DFT results

We ran r²SCAN on Ca1 Y1 Zn1 in #107 and found that its unscreened Drude plasma frequency ħω_p is 2.97 eV, its lowest-energy plasmon is 11.37 eV, its Q$_{LSP}$ (−ε′/ε″) at 633 nm is 0.41, its fraction of incident sunlight absorbed by an opaque specimen is 39 %, its luminous transmittance T$_{lum}$ for a 10 nm thin film is 36 % and its bandwidth of hyperbolic dispersion is 0.00 eV.

We ran r2SCAN+rVV10 on Y8Sn3BiTe4 in R-3m and found that its Im ε$_{inter}$ at ħω = 0.5 eV is 1.1, its Im ε$_{inter}$ at ħω = 0.75 eV is 4.2, its Im ε$_{inter}$ at ħω = 1 eV is 8.4, its Im ε$_{inter}$ at ħω = 1.25 eV is 12, its Im ε$_{inter}$ at ħω = 1.5 eV is 13 and its Im ε$_{inter}$ at ħω = 2 eV is 12.

When C$_{14}$H$_{12}$CdN$_6$O$_2$S$_2$ in #14 is calculated with r2SCAN+rVV10, the electric field gradient V$_{zz}$ at Cd is -7.68 ×10²¹ V/m², the EFG asymmetry parameter η at the Cd site is 0.79, the electric field gradient V$_{zz}$ at O is -14.7 ×10²¹ V/m², the EFG asymmetry parameter η at the O site is 0.35, the absolute value of eQV_zz/h at the oxygen nucleus is 9.09 MHz and the position of the highest-frequency peak in the oxygen NQR spectrum is 2.66 MHz.

We ran r²SCAN on Ga3 La1 Sc2 in #123 and found that its unscreened Drude plasma frequency ħω_p is 3.37 eV, its lowest bare plasma energy over all polarisations is 1.99 eV, its lowest-energy plasmon is 13.40 eV, its Q$_{LSP}$ (−ε′/ε″) at 633 nm is 0.17, its fraction of incident sunlight absorbed by an opaque specimen is 39 % and its luminous transmittance T$_{lum}$ for a 10 nm thin film is 21 %.

When As1 Ba2 In1 S5 in #36 is calculated with r2SCAN+rVV10, the electric field gradient V$_{zz}$ at As is -16.3 ×10²¹ V/m², the EFG asymmetry parameter η at the As site is 0.15, the absolute value of eQV_zz/h at the arsenic nucleus is 122 MHz, the position of the highest-frequency peak in the arsenic NQR spectrum is 61.4 MHz, the electric field gradient V$_{zz}$ at In is 5.64 ×10²¹ V/m² and the EFG asymmetry parameter η at the In site is 0.43.

We ran HSE06 on Hg7P4Br6 in P21/c and found that its calculated E$_g$^dir is 2.58 eV, its calculated energy gap including spin-orbit interaction is 2.41 eV and its calculated spin-orbit-corrected direct band-gap energy is 2.55 eV.

We ran r²SCAN on Mn1 Nb1 Ti4 in #12 and found that its free-carrier plasma frequency is 2.97 eV, its root-mean-square Fermi velocity is 2.63 ×10⁵ m/s, its figure of merit ρ$_{0λ}$ is 16.2 ×10⁻¹⁶ Ω m², its lowest free-carrier plasma energy is 2.71 eV, its largest principal value of ω$_p$ is 3.14 eV and its product of resistivity and electron mean free path along the most favourable axis is 14.3 ×10⁻¹⁶ Ω m².

When Ge2 Ir1 Sc6 in #189 is calculated with r²SCAN, the mean atoms-in-molecules (AIM) basin volume for Sc is 12.8 Å^3, the mean atoms-in-molecules (AIM) basin volume for Ir is 39.8 Å^3 and the mean atoms-in-molecules (AIM) basin volume for Ge is 34.1 Å^3.

When Ag5 In1 in #38 is calculated with r²SCAN, the distance between nearest silver atoms is 2.87 Å and the minimum Ag–In interatomic distance is 2.94 Å.

When tau-boride Ni$_{21}$B$_6$Sb$_2$ is calculated with r²SCAN, the magnetic moment per atom is 0.05 μB per atom.

We ran r²SCAN on Ga2 Ir1 La1 Ru1 in #119 and found that its color coordinate L* is 78, its CIE a* is -1, its CIELAB yellow-blue coordinate b* is 8 and its chroma C* is 8.

We ran r²SCAN on Au1 Bi1 in #63 and found that its 450 nm reflectance is 63 %, its 550 nm reflectance is 67 %, its 633 nm reflectance is 69 % and its 650 nm reflectance is 70 %.

We ran r2SCAN+U on Ag1 Co2 F9 K3 in #12 and found that its electron mass parallel to the b-axis is 0.83 m0, its electron effective mass in a direction tilted 2 degrees from the perpendicular to the ab plane is 0.93 m0 and its effective electron mass at 2° to the a direction is 6.5 m0.

When Ca1 In1 K1 Te3 in #63 is calculated with r2SCAN+rVV10, the minimum In–Te interatomic distance is 2.74 Å, the minimum Ca–Te interatomic distance is 3.19 Å and the minimum K–Te interatomic distance is 3.57 Å.

When Hf5 Mn1 Sn2 in #140 is calculated with r2SCAN + spin-orbit coupling, the orbital moment of Mn for c-axis magnetisation is -0.031 μB and the orbital moment per Mn atom (M ∥ a) is -0.032 μB.

We ran r²SCAN on La2 Pd4 Sc1 Si3 in #115 and found that its formation enthalpy is -0.94 eV per atom.

When Cu4 Pt1 Ta1 in #216 is calculated with r²SCAN, the elastic shear modulus is 98.9 GPa, the Young's modulus (Y) is 258 GPa, the Poisson's ratio is 0.30, the D$_{calc}$ is 13.7 g/cm³, the K is 220 GPa and the Ranganathan–Ostoja-Starzewski anisotropy index is 0.00.

When At2 Cl1 in #5 is calculated with r2SCAN+rVV10, the density-of-states mass of conduction electrons is 1.5 m0, the 300 K effective density of conduction-band states N$_C$ is 4.7e+19 cm⁻³, the energy of the next conduction band above the lowest one is 0.21 eV, the valence-band hole effective mass is 2.0 m0, the hole DOS effective mass is 6.7 m0 and the 300 K effective density of valence-band states N$_V$ is 4.4e+20 cm⁻³.

We ran r2SCAN+rVV10 on La8 P3 Se5 in #166 and found that its Im ε$_{inter}$ at ħω = 0.5 eV is 27, its Im ε$_{inter}$ at ħω = 0.75 eV is 9.3, its Im ε$_{inter}$ at ħω = 1 eV is 3.1, its Im ε$_{inter}$ at ħω = 1.25 eV is 1.5, its Im ε$_{inter}$ at ħω = 1.5 eV is 0.97 and its Im ε$_{inter}$ at ħω = 2 eV is 1.1.

We ran r²SCAN on silver yttrium molybdate in #12 and found that its dE_g/dP is 5.1 meV/GPa, its calculated slope of E$_g$ versus the natural logarithm of volume is -0.56 eV, its calculated dE_g^dir/d ln V is -0.56 eV and its K is 109 GPa.

When Eu1 O16 Pt2 S4 in #12 is calculated with r²SCAN, the magnetic moment per atom is 0.22 μB per atom.

We ran r²SCAN on Y2Pd2Ga in Immm and found that its ρ × λ (worst axis) is 32.4 ×10⁻¹⁶ Ω m².

We ran r²SCAN on Zr3Rh5 in Cmcm and found that its Im ε$_{inter}$ at ħω = 3 eV is 22 and its Im ε$_{inter}$ at ħω = 5 eV is 14.

When Fe16 O43 Sr16 in #2 is calculated with r2SCAN+U, the minimum Fe–O interatomic distance is 1.82 Å and the minimum Sr–O interatomic distance is 2.48 Å.

When Bi5 La9 O5 in #85 is calculated with r2SCAN+rVV10 (remark: metallic, and in good metals electrons carry most of the heat), the B/G is 2.11, the longitudinal sound velocity v$_L$ is 3.87 km s⁻¹, the transverse wave speed c$_T$ is 2.08 km s⁻¹, the mean acoustic wave velocity is 2.33 km s⁻¹, the Debye temperature is 230 K and the amorphous limit of the lattice thermal conductivity is 0.49 W/m·K.

When Ge1 Pd1 Sn2 Sr1 in #107 is calculated with r²SCAN, the 4s-projected electron count per Ge site in the occupied bands is 1.6, the occupied Ge 4s band center relative to the Fermi level is -8.48 eV, the 4p-projected electron count per Ge site in the occupied bands is 3.0 and the occupied Ge 4p band center relative to the Fermi level is -2.98 eV.

When Eu1 Ge1 Li2 S4 in #121 is calculated with r²SCAN, the dE_g/dP is -33.0 meV/GPa, the calculated slope of E$_g$ versus the natural logarithm of volume is 1.46 eV, the calculated dE_g^dir/d ln V is 1.44 eV, the volume dependence of the magnetic moment, ∂ln m/∂ln V is 0.02 and the K is 44.1 GPa.

When Bi6 O12 Ru1 in #2 is calculated with r²SCAN, the volume dependence of the magnetic moment, ∂ln m/∂ln V is -0.09 and the K is 79.3 GPa.

When Br8 In2 Pa1 Rb1 in #10 is calculated with HSE06, the calculated E$_g$ is 1.62 eV.

When Ag4 Ca1 La1 in #44 is calculated with r²SCAN, the elastic tensor component C$_{44}$ is 16.8 GPa, the elastic tensor component C$_{55}$ is 21.2 GPa and the elastic tensor component C$_{66}$ is 12.1 GPa.

When Cu5 Pd1 Zn2 in #55 is calculated with r²SCAN, the Im ε$_{inter}$ at ħω = 0.5 eV is 157, the Im ε$_{inter}$ at ħω = 0.75 eV is 52, the Im ε$_{inter}$ at ħω = 1 eV is 27, the Im ε$_{inter}$ at ħω = 1.25 eV is 17, the Im ε$_{inter}$ at ħω = 1.5 eV is 13 and the Im ε$_{inter}$ at ħω = 2 eV is 9.9.

We ran r²SCAN on Ba2 In6 Mg1 Ni1 in #166 and found that its bandwidth of hyperbolic dispersion is 0.00 eV and its average interband contribution to Im(ε) in the 800–2500 nm range is 39.